Computed values

OFR2 gives ZrWO4 (space group Cmmm, orthorhombic) a mean density of states in a window of roughly ±0.2 eV centred on EF of 0.756 states/eV per atom.
HSE gives Ba2Ag2S2Se (space group C2/m, monoclinic) a d_min(Ba–first shell) of 3.122 Å and a maximum first-shell Ba–neighbour separation r_max of 3.705 Å.
r²SCAN gives ZrTiZn (space group P4/nmm, tetragonal) a volume of 18.1 Å3/atom.
r²SCAN gives TiWS3Se (space group P3m1) a mean density of states in a window of roughly ±0.2 eV centred on EF of 0.353 states/eV per atom.